Calculated properties

Within r2SCAN + Landauer transport, interstitial F at the Σ7 (321)[-111] symmetric tilt grain boundary in CsCl-type RuAl (3.0 solute atoms/nm²) (remark: this method missed its lab check on pure metals' clean boundaries; may not be converged) is found to have a specific resistance added to the clean boundary's of 0.13 fΩ m², a specific resistance of 1.25 fΩ m², a mean electron reflection probability of 63.2 % and a Landauer conductance per area of 0.5038 ×10¹⁵ S/m².